Computed values

r²SCAN gives manganese cobalt hafnium silicide (MnCoHfSi2) (I-4m2) a ΔE_f of -0.50 eV/atom.